Simulation summary

formula, case, theory, remark, smallest-magnitude principal value of the ¹H hyperfine tensor [MHz], intermediate-magnitude principal value of the ¹H hyperfine tensor [MHz], largest-magnitude principal value of the ¹H hyperfine tensor [MHz]
aluminum nitride (AlN), "beryllium–hydrogen defect pair (Be_Al–H_i), charge -1, spin 1/2, about Cs symmetry, nucleus: H with 3 Al at 1.94 to 2.05 Å and 3 N at 2.01 to 2.14 Å, part of the defect and with the most spin", DFT-HSE06, this charge is never the stable one, 1102, 1103, 1108
A-lanthanum oxide, "zirconium–hydrogen defect pair (Zr_La–H_i), charge +1, spin 1/2, about C1 symmetry, nucleus: H with 1 O at 1.02 Å, 1 Zr at 2.42 Å and 3 La at 2.69 to 2.91 Å, part of the defect and with the most spin", DFT-HSE06, this charge is never the stable one, -20.2, -21.3, 64.0